CHGNet 0.3.0 (machine-learned potential) predicts that MgMoF6 (magnesium molybdenum fluoride) (No. 163) (+0.8% (0001) biaxial strain) has an energy relative to the unstrained cell of 0.253 meV/atom and a mean in-plane stress, positive in tension of 0.373 GPa.